According to HSE06 with spin–orbit coupling, p-type carriers in monoclinic In₃SbS₆ (P2₁/m, No. 11) has a Seebeck coefficient (1e+18 cm⁻³ doping, 300 K) of 624 μV K⁻¹, a Seebeck coefficient (1e+19 cm⁻³ doping, 300 K) of 426 μV K⁻¹, a Seebeck coefficient (1e+20 cm⁻³ doping, 300 K) of 231 μV K⁻¹ and a Seebeck coefficient (1e+21 cm⁻³ doping, 300 K) of 67 μV K⁻¹.
According to HSE06 with spin–orbit coupling, p-type carriers in tetragonal CuBe₂GaSe₄ (I4̄2m, No. 121) has a Seebeck coefficient (1e+18 cm⁻³ doping, 300 K) of 438 μV K⁻¹, a Seebeck coefficient (1e+19 cm⁻³ doping, 300 K) of 258 μV K⁻¹, a Seebeck coefficient (1e+20 cm⁻³ doping, 300 K) of 135 μV K⁻¹ and a Seebeck coefficient (1e+21 cm⁻³ doping, 300 K) of 52 μV K⁻¹.
According to r2SCAN with spin–orbit coupling, p-type carriers in orthorhombic Zn₂AlO₂N (Cmc2₁, No. 36) has a Seebeck coefficient (1e+18 cm⁻³ doping, 300 K) of 593 μV K⁻¹, a Seebeck coefficient (1e+19 cm⁻³ doping, 300 K) of 395 μV K⁻¹, a Seebeck coefficient (1e+20 cm⁻³ doping, 300 K) of 208 μV K⁻¹ and a Seebeck coefficient (1e+21 cm⁻³ doping, 300 K) of 107 μV K⁻¹.
At the HSE06 with spin–orbit coupling level, holes in monoclinic InSe (C2/m) shows a Seebeck coefficient (1e+18 cm⁻³ doping, 300 K) of 435 μV K⁻¹, a Seebeck coefficient (1e+19 cm⁻³ doping, 300 K) of 243 μV K⁻¹, a Seebeck coefficient (1e+20 cm⁻³ doping, 300 K) of 91 μV K⁻¹ and a Seebeck coefficient (1e+21 cm⁻³ doping, 300 K) of 38 μV K⁻¹.
At the r2SCAN with spin–orbit coupling level, n-type carriers in trigonal Mg₂Al₂Te₂S₃ (P3̄m1, No. 164) shows a Seebeck coefficient (1e+18 cm⁻³ doping, 300 K) of -501 μV K⁻¹, a Seebeck coefficient (1e+19 cm⁻³ doping, 300 K) of -307 μV K⁻¹, a Seebeck coefficient (1e+20 cm⁻³ doping, 300 K) of -139 μV K⁻¹ and a Seebeck coefficient (1e+21 cm⁻³ doping, 300 K) of -37 μV K⁻¹.
According to HSE06 with spin–orbit coupling, p-type carriers in orthorhombic Y₄O₄S₃ (Amm2, No. 38) has a Seebeck coefficient (1e+18 cm⁻³ doping, 300 K) of 514 μV K⁻¹, a Seebeck coefficient (1e+19 cm⁻³ doping, 300 K) of 318 μV K⁻¹, a Seebeck coefficient (1e+20 cm⁻³ doping, 300 K) of 143 μV K⁻¹ and a Seebeck coefficient (1e+21 cm⁻³ doping, 300 K) of 31 μV K⁻¹.
According to r2SCAN with spin–orbit coupling, electrons in PrBO3 (Pnma) has a Seebeck coefficient (1e+18 cm⁻³ doping, 300 K) of -656 μV K⁻¹, a Seebeck coefficient (1e+19 cm⁻³ doping, 300 K) of -458 μV K⁻¹, a Seebeck coefficient (1e+20 cm⁻³ doping, 300 K) of -265 μV K⁻¹ and a Seebeck coefficient (1e+21 cm⁻³ doping, 300 K) of -97 μV K⁻¹.
At the r2SCAN with spin–orbit coupling level, holes in Sr2MgTeO6 (C2/m) shows a Seebeck coefficient (1e+18 cm⁻³ doping, 300 K) of 714 μV K⁻¹, a Seebeck coefficient (1e+19 cm⁻³ doping, 300 K) of 515 μV K⁻¹, a Seebeck coefficient (1e+20 cm⁻³ doping, 300 K) of 320 μV K⁻¹ and a Seebeck coefficient (1e+21 cm⁻³ doping, 300 K) of 140 μV K⁻¹.
According to r2SCAN with spin–orbit coupling, n-type carriers in 4H-zinc(II) selenide has a Seebeck coefficient (1e+18 cm⁻³ doping, 300 K) of -234 μV K⁻¹, a Seebeck coefficient (1e+19 cm⁻³ doping, 300 K) of -82 μV K⁻¹ and a Seebeck coefficient (1e+20 cm⁻³ doping, 300 K) of -22 μV K⁻¹.
According to HSE06 with spin–orbit coupling, p-type carriers in monoclinic Li₅SbO₅ (C2/m, No. 12) has a Seebeck coefficient (1e+18 cm⁻³ doping, 300 K) of 648 μV K⁻¹, a Seebeck coefficient (1e+19 cm⁻³ doping, 300 K) of 451 μV K⁻¹, a Seebeck coefficient (1e+20 cm⁻³ doping, 300 K) of 266 μV K⁻¹ and a Seebeck coefficient (1e+21 cm⁻³ doping, 300 K) of 144 μV K⁻¹.
At the HSE06 with spin–orbit coupling level, holes in K2PtBr4 (P4/mmm) shows a Seebeck coefficient (1e+18 cm⁻³ doping, 300 K) of 634 μV K⁻¹, a Seebeck coefficient (1e+19 cm⁻³ doping, 300 K) of 437 μV K⁻¹, a Seebeck coefficient (1e+20 cm⁻³ doping, 300 K) of 245 μV K⁻¹ and a Seebeck coefficient (1e+21 cm⁻³ doping, 300 K) of 92 μV K⁻¹.
At the r2SCAN with spin–orbit coupling level, p-type carriers in tetragonal AgCu₂VSe₄ (P4̄2m, No. 111) (remark: The undoped crystal's own electrons and holes change the coefficient by 10 μV/K or more up to 10¹⁹ per cm³ at 900 K, and the second set's often at heavier doping and lower temperature too. Those values hang on the gap, and on giving electrons and holes the same relaxation time. r2SCAN usually makes a gap too narrow. HSE06 gives these bands a gap of 1.59 eV) shows a Seebeck coefficient (1e+18 cm⁻³ doping, 300 K) of 540 μV K⁻¹, a Seebeck coefficient (1e+19 cm⁻³ doping, 300 K) of 345 μV K⁻¹, a Seebeck coefficient (1e+20 cm⁻³ doping, 300 K) of 169 μV K⁻¹ and a Seebeck coefficient (1e+21 cm⁻³ doping, 300 K) of 58 μV K⁻¹.
At the r2SCAN with spin–orbit coupling level, p-type carriers in tetragonal Zn₂GaPN₄ (I4̄, No. 82) shows a Seebeck coefficient (1e+18 cm⁻³ doping, 300 K) of 626 μV K⁻¹, a Seebeck coefficient (1e+19 cm⁻³ doping, 300 K) of 429 μV K⁻¹, a Seebeck coefficient (1e+20 cm⁻³ doping, 300 K) of 238 μV K⁻¹ and a Seebeck coefficient (1e+21 cm⁻³ doping, 300 K) of 91 μV K⁻¹.
At the r2SCAN with spin–orbit coupling level, n-type carriers in tetragonal RbLiS (P4/nmm, No. 129) shows a Seebeck coefficient (1e+18 cm⁻³ doping, 300 K) of -361 μV K⁻¹, a Seebeck coefficient (1e+19 cm⁻³ doping, 300 K) of -175 μV K⁻¹ and a Seebeck coefficient (1e+20 cm⁻³ doping, 300 K) of -52 μV K⁻¹.
At the r2SCAN with spin–orbit coupling level, p-type carriers in alpha-Al₄SiC₄ shows a Seebeck coefficient (1e+18 cm⁻³ doping, 300 K) of 689 μV K⁻¹, a Seebeck coefficient (1e+19 cm⁻³ doping, 300 K) of 491 μV K⁻¹, a Seebeck coefficient (1e+20 cm⁻³ doping, 300 K) of 292 μV K⁻¹ and a Seebeck coefficient (1e+21 cm⁻³ doping, 300 K) of 93 μV K⁻¹.
At the r2SCAN with spin–orbit coupling level, n-type carriers in hexagonal Zr₂N₂S (P6₃/mmc, No. 194) (remark: The undoped crystal's own electrons and holes change the coefficient by 10 μV/K or more up to 10¹⁸ per cm³ at 900 K, and the second set's often at heavier doping and lower temperature too. Those values hang on the gap, and on giving electrons and holes the same relaxation time. r2SCAN usually makes a gap too narrow. HSE06 gives these bands a gap of 1.43 eV) shows a Seebeck coefficient (1e+18 cm⁻³ doping, 300 K) of -455 μV K⁻¹, a Seebeck coefficient (1e+19 cm⁻³ doping, 300 K) of -261 μV K⁻¹, a Seebeck coefficient (1e+20 cm⁻³ doping, 300 K) of -97 μV K⁻¹ and a Seebeck coefficient (1e+21 cm⁻³ doping, 300 K) of -25 μV K⁻¹.
At the HSE06 with spin–orbit coupling level, p-type carriers in orthorhombic InSiP₃ (Pnma, No. 62) shows a Seebeck coefficient (1e+18 cm⁻³ doping, 300 K) of 457 μV K⁻¹, a Seebeck coefficient (1e+19 cm⁻³ doping, 300 K) of 263 μV K⁻¹ and a Seebeck coefficient (1e+20 cm⁻³ doping, 300 K) of 92 μV K⁻¹.
At the r2SCAN with spin–orbit coupling level, n-type carriers in trigonal Li₂CeP₂ (P3̄m1, No. 164) (remark: The undoped crystal's own electrons and holes change the coefficient by 10 μV/K or more up to 10¹⁹ per cm³ at 600 K and up to 10²¹ at 900 K, and the second set's often at heavier doping and lower temperature too. Those values, of which some even have their sign reversed, hang on the gap, and on giving electrons and holes the same relaxation time. r2SCAN usually makes a gap too narrow. HSE06 gives these bands a gap of 1.36 eV; The electrons are so heavy that they may hop rather than move in bands, which the calculation assumes) shows a Seebeck coefficient (1e+18 cm⁻³ doping, 300 K) of -890 μV K⁻¹, a Seebeck coefficient (1e+19 cm⁻³ doping, 300 K) of -692 μV K⁻¹, a Seebeck coefficient (1e+20 cm⁻³ doping, 300 K) of -493 μV K⁻¹ and a Seebeck coefficient (1e+21 cm⁻³ doping, 300 K) of -297 μV K⁻¹.
At the r2SCAN with spin–orbit coupling level, p-type carriers in trigonal BaHfV₂O₈ (P3̄m1, No. 164) shows a Seebeck coefficient (1e+18 cm⁻³ doping, 300 K) of 639 μV K⁻¹, a Seebeck coefficient (1e+19 cm⁻³ doping, 300 K) of 441 μV K⁻¹, a Seebeck coefficient (1e+20 cm⁻³ doping, 300 K) of 244 μV K⁻¹ and a Seebeck coefficient (1e+21 cm⁻³ doping, 300 K) of 88 μV K⁻¹.
According to r2SCAN with spin–orbit coupling, p-type carriers in monoclinic LaCuSe₂ (P2₁/c, No. 14) has a Seebeck coefficient (1e+18 cm⁻³ doping, 300 K) of 418 μV K⁻¹, a Seebeck coefficient (1e+19 cm⁻³ doping, 300 K) of 228 μV K⁻¹, a Seebeck coefficient (1e+20 cm⁻³ doping, 300 K) of 83 μV K⁻¹ and a Seebeck coefficient (1e+21 cm⁻³ doping, 300 K) of 44 μV K⁻¹.
According to HSE06 with spin–orbit coupling, electrons in Cd(C2H6OS)2(SCN)2 (P-1) has a Seebeck coefficient (1e+18 cm⁻³ doping, 300 K) of -680 μV K⁻¹, a Seebeck coefficient (1e+19 cm⁻³ doping, 300 K) of -482 μV K⁻¹, a Seebeck coefficient (1e+20 cm⁻³ doping, 300 K) of -286 μV K⁻¹ and a Seebeck coefficient (1e+21 cm⁻³ doping, 300 K) of -103 μV K⁻¹.
According to HSE06 with spin–orbit coupling, n-type carriers in alpha-LAH (P2₁/c, No. 14) has a Seebeck coefficient (1e+18 cm⁻³ doping, 300 K) of -515 μV K⁻¹, a Seebeck coefficient (1e+19 cm⁻³ doping, 300 K) of -319 μV K⁻¹, a Seebeck coefficient (1e+20 cm⁻³ doping, 300 K) of -147 μV K⁻¹ and a Seebeck coefficient (1e+21 cm⁻³ doping, 300 K) of -59 μV K⁻¹.
At the HSE06 with spin–orbit coupling level, p-type carriers in monoclinic La₂SiO₅ (lanthanum monosilicate) (P2₁/c, No. 14) (remark: The holes are so heavy that they may hop rather than move in bands, which the calculation assumes) shows a Seebeck coefficient (1e+18 cm⁻³ doping, 300 K) of 790 μV K⁻¹, a Seebeck coefficient (1e+19 cm⁻³ doping, 300 K) of 592 μV K⁻¹, a Seebeck coefficient (1e+20 cm⁻³ doping, 300 K) of 394 μV K⁻¹ and a Seebeck coefficient (1e+21 cm⁻³ doping, 300 K) of 198 μV K⁻¹.
At the HSE06 with spin–orbit coupling level, n-type carriers in tetragonal Sc₂Ir₅SiB₂ (P4/mbm, No. 127) shows a Seebeck coefficient (1e+18 cm⁻³ doping, 300 K) of -15 μV K⁻¹, a Seebeck coefficient (1e+19 cm⁻³ doping, 300 K) of -15 μV K⁻¹, a Seebeck coefficient (1e+20 cm⁻³ doping, 300 K) of -15 μV K⁻¹ and a Seebeck coefficient (1e+21 cm⁻³ doping, 300 K) of -12 μV K⁻¹.
At the HSE06 with spin–orbit coupling level, p-type carriers in YAM (yttrium aluminum monoclinic) (remark: The holes are so heavy that they may hop rather than move in bands, which the calculation assumes) shows a Seebeck coefficient (1e+18 cm⁻³ doping, 300 K) of 773 μV K⁻¹, a Seebeck coefficient (1e+19 cm⁻³ doping, 300 K) of 575 μV K⁻¹, a Seebeck coefficient (1e+20 cm⁻³ doping, 300 K) of 376 μV K⁻¹ and a Seebeck coefficient (1e+21 cm⁻³ doping, 300 K) of 180 μV K⁻¹.
At the HSE06 with spin–orbit coupling level, n-type carriers in orthorhombic Ta₃S₂ (Aem2, No. 39) shows a Seebeck coefficient (1e+18 cm⁻³ doping, 300 K) of 4 μV K⁻¹, a Seebeck coefficient (1e+19 cm⁻³ doping, 300 K) of -13 μV K⁻¹, a Seebeck coefficient (1e+20 cm⁻³ doping, 300 K) of -88 μV K⁻¹ and a Seebeck coefficient (1e+21 cm⁻³ doping, 300 K) of -15 μV K⁻¹.
According to r2SCAN with spin–orbit coupling, p-type carriers in magnesium aluminum oxide spinel (Fd3̄m, No. 227) has a Seebeck coefficient (1e+18 cm⁻³ doping, 300 K) of 821 μV K⁻¹, a Seebeck coefficient (1e+19 cm⁻³ doping, 300 K) of 623 μV K⁻¹, a Seebeck coefficient (1e+20 cm⁻³ doping, 300 K) of 424 μV K⁻¹ and a Seebeck coefficient (1e+21 cm⁻³ doping, 300 K) of 228 μV K⁻¹.
At the r2SCAN with spin–orbit coupling level, p-type carriers in monoclinic Zn₂Si₂SbAs₃ (C2, No. 5) (remark: The undoped crystal's own electrons and holes change the coefficient by 10 μV/K or more up to 10¹⁸ per cm³ at 900 K, and the second set's often at heavier doping and lower temperature too. Those values hang on the gap, and on giving electrons and holes the same relaxation time. r2SCAN usually makes a gap too narrow. HSE06 gives these bands a gap of 1.29 eV) shows a Seebeck coefficient (1e+18 cm⁻³ doping, 300 K) of 384 μV K⁻¹, a Seebeck coefficient (1e+19 cm⁻³ doping, 300 K) of 216 μV K⁻¹, a Seebeck coefficient (1e+20 cm⁻³ doping, 300 K) of 99 μV K⁻¹ and a Seebeck coefficient (1e+21 cm⁻³ doping, 300 K) of 40 μV K⁻¹.
According to r2SCAN with spin–orbit coupling, p-type carriers in hexagonal Ru₂B₃ (P6₃/mmc, No. 194) (remark: The undoped crystal's own electrons and holes change the coefficient by 10 μV/K or more up to 10²¹ per cm³ at 300 K, up to 10²¹ at 600 K and up to 10²¹ at 900 K, and the second set's often at heavier doping and lower temperature too. Those values hang on the overlap, and on giving electrons and holes the same relaxation time. r2SCAN can close a real gap) has a Seebeck coefficient (1e+18 cm⁻³ doping, 300 K) of 2 μV K⁻¹, a Seebeck coefficient (1e+19 cm⁻³ doping, 300 K) of 2 μV K⁻¹, a Seebeck coefficient (1e+20 cm⁻³ doping, 300 K) of 2 μV K⁻¹ and a Seebeck coefficient (1e+21 cm⁻³ doping, 300 K) of 2 μV K⁻¹.
According to r2SCAN with spin–orbit coupling, electrons in BaTaO2N (P4/mmm) (remark: The undoped crystal's own electrons and holes change the coefficient by 10 μV/K or more up to 10¹⁹ per cm³ at 900 K, and the second set's often at heavier doping and lower temperature too. Those values hang on the gap, and on giving electrons and holes the same relaxation time. r2SCAN usually makes a gap too narrow. HSE06 gives these bands a gap of 1.43 eV) has a Seebeck coefficient (1e+18 cm⁻³ doping, 300 K) of -393 μV K⁻¹, a Seebeck coefficient (1e+19 cm⁻³ doping, 300 K) of -213 μV K⁻¹, a Seebeck coefficient (1e+20 cm⁻³ doping, 300 K) of -102 μV K⁻¹ and a Seebeck coefficient (1e+21 cm⁻³ doping, 300 K) of -41 μV K⁻¹.
According to HSE06 with spin–orbit coupling, n-type carriers in hexagonal YAgSi (P6̄2m, No. 189) has a Seebeck coefficient (1e+18 cm⁻³ doping, 300 K) of -22 μV K⁻¹, a Seebeck coefficient (1e+19 cm⁻³ doping, 300 K) of -22 μV K⁻¹, a Seebeck coefficient (1e+20 cm⁻³ doping, 300 K) of -24 μV K⁻¹ and a Seebeck coefficient (1e+21 cm⁻³ doping, 300 K) of -14 μV K⁻¹.
At the r2SCAN with spin–orbit coupling level, electrons in GeSeS (Pmm2) (remark: The undoped crystal's own electrons and holes change the coefficient by 10 μV/K or more up to 10¹⁹ per cm³ at 600 K and up to 10¹⁹ at 900 K, and the second set's often at heavier doping and lower temperature too. Those values hang on the gap, and on giving electrons and holes the same relaxation time. r2SCAN usually makes a gap too narrow. HSE06 gives these bands a gap of 0.92 eV) shows a Seebeck coefficient (1e+18 cm⁻³ doping, 300 K) of -352 μV K⁻¹, a Seebeck coefficient (1e+19 cm⁻³ doping, 300 K) of -176 μV K⁻¹, a Seebeck coefficient (1e+20 cm⁻³ doping, 300 K) of -82 μV K⁻¹ and a Seebeck coefficient (1e+21 cm⁻³ doping, 300 K) of -31 μV K⁻¹.